Formula; Case; Functional; Remark; Result
breaking of the silicon-silicon bond in Si(OH)3-SiH3 (a molecular model of silicon) by HF under aqueous conditions; 4 additional explicit water molecules, 1 M etchant, associative mechanism; ωB97M-V/SMD//B3LYP-D4; this method missed its lab check; "electronic energy of the reactant complex relative to the separated reactants -44.2 kJ/mol; electronic energy of the first transition state relative to the separated reactants (Si-F forms) -14.5 kJ/mol; electronic energy of the first intermediate relative to the separated reactants (adduct) -35.0 kJ/mol; electronic energy of the second transition state relative to the separated reactants (Si-Si breaks) 7.9 kJ/mol; electronic energy of the second intermediate relative to the separated reactants (with the bond broken and a new group on the center) -5.8 kJ/mol; electronic energy of the third transition state relative to the separated reactants (H transfer) 2.7 kJ/mol"
aqueous-phase scission of the germanium–tin bond in GeH3-SnH3 (a molecular model for GeSn) by HF; 3 extra explicit H2O, [etchant] = 1 M, direct route, no adduct; ωB97M-V/SMD//B3LYP-D4; this method missed its lab check; "electronic energy of the reactant complex relative to the separated reactants -19.6 kJ/mol; electronic energy of the first transition state relative to the separated reactants (Ge-F forms, Ge-Sn breaks and 2 H transfers) 96.5 kJ/mol; electronic energy of the intermediate relative to the separated reactants (with the bond broken and a new group on the center) 90.5 kJ/mol; electronic energy of the second transition state relative to the separated reactants (2 H transfers) 106.8 kJ/mol; electronic energy of the product complex relative to the separated reactants 0.9 kJ/mol"
Si–Si bond cleavage by water in the Si cluster model SiH2(OH)-SiH2SiH3 in the aqueous phase; pure water, 3 explicit water molecules added, direct reaction, no adduct formed; ωB97M-V/SMD//B3LYP-D4; this method missed its lab check; "electronic energy of the reactant complex relative to the separated reactants -31.4 kJ/mol; electronic energy of the first transition state relative to the separated reactants (Si-O forms, Si-Si breaks and H transfer) 43.5 kJ/mol; electronic energy of the intermediate relative to the separated reactants (with the bond broken and a new group on the center) 20.6 kJ/mol; electronic energy of the second transition state relative to the separated reactants (2 H transfers) 35.1 kJ/mol; electronic energy of the product complex relative to the separated reactants -125.9 kJ/mol"
aqueous cleavage of the Si-F bond of Si(OSiH3)3-F (a cluster model of fluorinated SiO2) by H3PO4; 3 additional explicit water molecules, 1 M etchant, associative mechanism; ωB97M-V/SMD//B3LYP-D4; this method missed its lab check; "electronic energy of the reactant complex relative to the separated reactants -44.8 kJ/mol; electronic energy of the first transition state relative to the separated reactants (Si-O forms) -28.1 kJ/mol; electronic energy of the intermediate relative to the separated reactants (adduct) -30.9 kJ/mol; electronic energy of the second transition state relative to the separated reactants (Si-F breaks and H transfer) -7.0 kJ/mol; electronic energy of the product complex relative to the separated reactants -20.9 kJ/mol"
hydrolysis of Si(OSiH3)(OH)2–OSiH3 (a cluster mimicking SiO2) at the Si–O bond promoted by NH3(aq); 3 additional explicit water molecules, 1 M etchant, associative mechanism; ωB97M-V/SMD//B3LYP-D4; this method missed its lab check; "electronic energy of the reactant complex relative to the separated reactants -57.0 kJ/mol; electronic energy of the first transition state relative to the separated reactants (Si-O forms and H transfer) -16.9 kJ/mol; electronic energy of the intermediate relative to the separated reactants (adduct) -51.6 kJ/mol; electronic energy of the second transition state relative to the separated reactants (Si-O breaks) -16.3 kJ/mol; electronic energy of the product complex relative to the separated reactants -53.3 kJ/mol"
oxidative attack of H2O2 on the Ge–Si bond of the GeH(SiH3)2–SiH3 cluster model of SiGe in water; oxidation by a one-step mechanism, 1 mol dm⁻³ etchant, 3 explicit water molecules added; ωB97M-V/SMD//B3LYP-D4; this method missed its lab check; "electronic energy of the reactant complex relative to the separated reactants -23.2 kJ/mol; electronic energy of the transition state relative to the separated reactants (Ge-O forms, Si-O forms, Ge-Si breaks, O-O breaks and 4 H transfers) 79.3 kJ/mol; electronic energy of the product complex relative to the separated reactants -443.0 kJ/mol"
the aqueous cleavage of the In-N bond of In(OH)2(H2O)-NH2 (a cluster model of InN) by HCl; 3 further explicit waters, etchant at 1 mol/L, its parts already together, a path on which the metal first binds the new group; ωB97M-V/SMD//B3LYP-D4; "this method missed its lab check; includes the metal's uptake of water; the metal may hold too few waters"; "electronic energy of the reactant complex relative to the separated reactants -122.0 kJ/mol; electronic energy of the first transition state relative to the separated reactants (In-Cl forms) -114.4 kJ/mol; electronic energy of the intermediate relative to the separated reactants (with the bond whole and a new group other than water on the metal) -141.6 kJ/mol; electronic energy of the second transition state relative to the separated reactants (In-N breaks) -88.6 kJ/mol; electronic energy of the product complex relative to the separated reactants -119.1 kJ/mol"
the aqueous cleavage of the Si-Si bond of SiH3-SiH3 (a cluster model of silicon) by H2F3⁻; 3 further explicit waters, etchant at 1 mol/L, associative path; ωB97M-V/SMD//B3LYP-D4; this method missed its lab check; "electronic energy of the reactant complex relative to the separated reactants -15.1 kJ/mol; electronic energy of the first transition state relative to the separated reactants (Si-F forms and 2 H transfers) 32.9 kJ/mol; electronic energy of the intermediate relative to the separated reactants (adduct) 8.0 kJ/mol; electronic energy of the second transition state relative to the separated reactants (Si-Si breaks and 2 H transfers) 46.0 kJ/mol; electronic energy of the product complex relative to the separated reactants -128.5 kJ/mol"
reaction in which the F⁻ anion in water splits the Si–N bond of Si(OH)-NH at one vertex of a Si4(NH)6 cage mimicking silicon nitride (all other vertices bearing H); 3 additional explicit water molecules, 1 M etchant, associative mechanism; ωB97M-V/SMD//B3LYP-D4; this method missed its lab check; "electronic energy of the reactant complex relative to the separated reactants -62.0 kJ/mol; electronic energy of the first transition state relative to the separated reactants (Si-F forms) -34.9 kJ/mol; electronic energy of the first intermediate relative to the separated reactants (adduct) -50.2 kJ/mol; electronic energy of the second transition state relative to the separated reactants (H transfer) -21.9 kJ/mol; electronic energy of the second intermediate relative to the separated reactants (adduct) -34.0 kJ/mol; electronic energy of the third transition state relative to the separated reactants (Si-N breaks) -27.7 kJ/mol"
aqueous cleavage of the Si-O bond of Si(OH)2(O⁻)-OSiH3 (a cluster model of SiO2 in an alkali) by OH⁻; 3 additional explicit water molecules, 1 M etchant, associative mechanism; ωB97M-V/SMD//B3LYP-D4; "this method missed its lab check; continuum solvation is poor at so high a charge"; "electronic energy of the reactant complex relative to the separated reactants -71.4 kJ/mol; electronic energy of the first transition state relative to the separated reactants (Si-O forms) -16.6 kJ/mol; electronic energy of the intermediate relative to the separated reactants (adduct) -36.6 kJ/mol; electronic energy of the second transition state relative to the separated reactants (Si-O breaks) -27.4 kJ/mol; electronic energy of the product complex relative to the separated reactants -84.6 kJ/mol"
H2PO4⁻-induced splitting of the Al–O bond in a water-solvated aluminum silicate cluster (Al(OH)2(H2O)-OSi(OH)3); with 3 extra explicit water molecules and 1 M etchant, route where the new group first attaches to the metal; ωB97M-V/SMD//B3LYP-D4; "this method missed its lab check; includes the metal's uptake of water; the metal may hold too few waters; forms with a further bridge, which can be much lower, were left out"; "electronic energy of the reactant complex relative to the separated reactants -101.9 kJ/mol; electronic energy of the first transition state relative to the separated reactants (Al-O forms and H transfer) -79.3 kJ/mol; electronic energy of the first intermediate relative to the separated reactants (with the bond whole and a new group other than water on the metal) -126.1 kJ/mol; electronic energy of the second transition state relative to the separated reactants (H transfer) -92.9 kJ/mol; electronic energy of the second intermediate relative to the separated reactants (with the bond whole and a new group other than water on the metal) -93.7 kJ/mol; electronic energy of the third transition state relative to the separated reactants (Al-O breaks) -85.1 kJ/mol"
aqueous-phase scission of the gallium–oxygen bond in Ga(OH)F(H2O)-OGa(OH)2(H2O) (a molecular model for Ga2O3) by HCl; with 3 extra waters treated explicitly, 1 mol L⁻¹ preassembled etchant, metal first coordinates the incoming group; ωB97M-V/SMD//B3LYP-D4; "this method missed its lab check; includes the metal's uptake of water; the metal may hold too few waters; forms with a further bridge, which can be much lower, were left out"; "electronic energy of the reactant complex relative to the separated reactants -106.2 kJ/mol; electronic energy of the first transition state relative to the separated reactants (Ga-Cl forms) -87.2 kJ/mol; electronic energy of the intermediate relative to the separated reactants (with the bond whole and a new group other than water on the metal) -120.6 kJ/mol; electronic energy of the second transition state relative to the separated reactants (Ga-O breaks) -89.3 kJ/mol; electronic energy of the product complex relative to the separated reactants -111.9 kJ/mol"
the aqueous oxidation of the Ge-Sn bond of Ge(OH)3-SnH3 (a cluster model of GeSn) by peracetic acid; 3 further explicit waters, etchant at 1 mol/L, multistep oxidation; ωB97M-V/SMD//B3LYP-D4; this method missed its lab check; "electronic energy of the reactant complex relative to the separated reactants -43.4 kJ/mol; electronic energy of the first transition state relative to the separated reactants (Sn-O forms and Ge-Sn breaks) 28.2 kJ/mol; electronic energy of the intermediate relative to the separated reactants (with the bond broken and nothing in its place) 2.9 kJ/mol; electronic energy of the second transition state relative to the separated reactants (Ge-O forms, O-O breaks and H transfer) 41.8 kJ/mol; electronic energy of the product complex relative to the separated reactants -417.5 kJ/mol"
Zr-O bond scission in Zr(OH)3-OSi(OH)3 (Zr silicate cluster model) by aqueous HF in the presence of H3O⁺; with 3 extra waters treated explicitly, 1 mol L⁻¹ preassembled etchant, metal first coordinates the incoming group; ωB97M-V/SMD//B3LYP-D4; "this method missed its lab check; includes the metal's uptake of water; the metal may hold too few waters; forms with a further bridge, which can be much lower, were left out"; "electronic energy of the reactant complex relative to the separated reactants -173.0 kJ/mol; electronic energy of the first transition state relative to the separated reactants (Zr-F forms) -156.3 kJ/mol; electronic energy of the first intermediate relative to the separated reactants (with the bond whole and a new group other than water on the metal) -214.3 kJ/mol; electronic energy of the second transition state relative to the separated reactants (2 H transfers) -159.1 kJ/mol; electronic energy of the second intermediate relative to the separated reactants (with the bond whole and a new group other than water on the metal) -176.6 kJ/mol; electronic energy of the third transition state relative to the separated reactants (Zr-O breaks) -147.7 kJ/mol"
Si–N bond cleavage in Si(NHSiH3)2(NH2)-NH2 (silicon nitride cluster model) via acid hydrolysis with aqueous H3O⁺; 3 additional explicit water molecules, 1 M etchant, associative mechanism; ωB97M-V/SMD//B3LYP-D4; this method missed its lab check; "electronic energy of the reactant complex relative to the separated reactants -85.7 kJ/mol; electronic energy of the first intermediate relative to the separated reactants (adduct) -90.2 kJ/mol; electronic energy of the second transition state relative to the separated reactants (H transfer) -81.7 kJ/mol; electronic energy of the second intermediate relative to the separated reactants (adduct) -81.9 kJ/mol; electronic energy of the third transition state relative to the separated reactants (2 H transfers) -80.4 kJ/mol; electronic energy of the third intermediate relative to the separated reactants (adduct) -142.5 kJ/mol"
aqueous cleavage of the Si-Si bond of SiH-Si at a corner of a ten-atom cage cut from silicon and capped with H, as on a (111) face (a cluster model of silicon) by F⁻; 3 additional explicit water molecules, 1 M etchant, associative mechanism; ωB97M-V/SMD//B3LYP-D4; this method missed its lab check; "electronic energy of the reactant complex relative to the separated reactants -26.4 kJ/mol; electronic energy of the first transition state relative to the separated reactants (Si-F forms) 9.9 kJ/mol; electronic energy of the first intermediate relative to the separated reactants (adduct) -11.6 kJ/mol; electronic energy of the second intermediate relative to the separated reactants (with the bond broken and a new group on the center) 25.2 kJ/mol; electronic energy of the third intermediate relative to the separated reactants (with the bond broken and a new group on the center) 28.0 kJ/mol; electronic energy of the fourth transition state relative to the separated reactants (H transfer) 48.2 kJ/mol"